compound & symmetry & case & method & result \\
\hline
mercury zinc sulfide (Hg₂Zn₅S₇) & I4̄m2 & - & HSE06 hybrid DFT & calculated smallest valence-to-conduction band gap at the same k-point 1.744 eV; G_VRH 28.24 GPa; E_Hill 74.70 GPa; elastic stiffness coefficient c11 114.3 GPa; elastic stiffness coefficient c12 35.03 GPa; elastic stiffness coefficient c13 59.24 GPa \\
scandium fluoride (ScF₃) & Pm3̄m & uniaxial strain ∥ [110]: -2% & GW (G0W0 from LDA) & calculated smallest valence-to-conduction band gap at the same k-point 11.65 eV \\
chalcopyrite As₂GeMg & - & pressurized to 2 GPa & HSE06 hybrid DFT & calculated smallest valence-to-conduction band gap at the same k-point 1.743 eV; hole eff. mass (directional harmonic avg.) 0.214 mₑ \\
COP₂Se₂ & P2₁2₁2₁ & - & PBEsol+D3 & calculated smallest valence-to-conduction band gap at the same k-point 0.841 eV \\